[DFT (PBEsol)] V4Mo in #166, at 8 GPa: lowest zone-center optical phonon frequency (negative if imaginary) = 220.6 cm⁻¹